Ag13Ta12N11 in P-6m2, (0001) surface plane; PET-MAD, on structures that it relaxed and DFT didn't (remark: on the second side of (0001), next to Ag); dissociative adsorption barrier of gas-phase H2O (MLIP, on MLIP-relaxed structures) 1.31 eV; dissociation barrier of adsorbed H2O (MLIP, on MLIP-relaxed structures) 1.57 eV; H2O dissociation TS energy from a machine-learning potential on structures it optimized 1.31 eV; co-adsorption energy of neighbouring H2O fragments from a machine-learning interatomic potential at its own optimised geometries 0.68 eV